[HSE06@PBE] potassium metaantimonate (space group Pnma), biaxially strained by +1.2% in the (100) plane (remark: doubtful: a single step from semilocal orbitals may not be sound here): computed bandgap = 0.51 eV